Simulation summary

When GePtSi3Ta2W [Pm, No. 6] is calculated with revPBE (remark: doubtful: it includes the strain energy of another functional's geometry), the energy of mixing from Ta2WPtSi4 and Ta2WPtGe4 in the Pm structure is -7.471 meV/atom.
When Ge2PtSi2Ta2W [Pm, No. 6] is calculated with PET-OMat-S (machine-learned potential) (remark: doubtful: the cell and its end members may not have kept one structure), the energy of mixing from Ta2WPtSi4 and Ta2WPtGe4 in the Pm structure is 18.62 meV/atom.